Calculated properties

Nd10Bi3Te3 (P-62m) was studied in r²SCAN+rVV10, where its formation energy equals -1.12 eV per atom. Va$_{Si}^{0}$ in V$_3$Si$_2$O$_8$ (P2$_1$/c) was studied in r2SCAN meta-GGA, where its change of the net moment by a vacancy equals -4 μB. Within G0W0 with spin-orbit coupling, Mg$_3$Hg$_2$Se$_5$ (Imm2) is found to have a computed band gap of 2.19 eV. Within r2SCAN meta-GGA, Bi$_2$(SO$_4$)$_3$ (C2/c) is found to have a volume of 14.3 Å³ per atom. Within the study of a defect (r²SCAN, against HSE06's band edges, with one trapped carrier's self-interaction removed), Mg$_{Ca}$ in BaCa$_2$O$_3$ (P$\bar{3}$m1) is found to have a defect's formation energy in mid-gap, under the growth that favours it of 1.07 eV and a defect's formation energy in mid-gap on its cheapest site, under the growth that favours it of 1.07 eV. Within r2SCAN meta-GGA, Mn$_2$B$_3$ (Cmcm) (no spin) is found to have a volume of 7.5 Å³ per atom. P$_{i}$ in GaAlSb$_2$ (P$\bar{4}$m2) was studied in r²SCAN+rVV10, against HSE06's band edges, where its defect's donor level, below the conduction-band bottom equals 0.97 eV. Within r2SCAN meta-GGA, Zr8SnSi7O32 (I-4) is found to have a density of 5.34 g/cm³, an energy above competing phases of 88 meV/atom and a cohesive energy of 6.85 eV/atom. The (001) surface of CaMg11Al (C2/m) was studied in r2SCAN meta-GGA, where its surface energy equals 0.79 J/m². Within r²SCAN+rVV10, Zn$_5$Te$_4$Se (P3m1) is found to have a density of 5.64 g/cm³, an energy above competing phases of 23 meV/atom and a cohesive energy of 2.68 eV/atom. chalcopyrite CuAlSe$_2$ was studied in a fit to the RPA's screening (on r²SCAN's bands), where its inverse range of the screening equals 1.22 Å⁻¹. Within r2SCAN meta-GGA, Cu$_2$GaAlSeS$_3$ (P1) is found to have a formation energy of -0.80 eV per atom.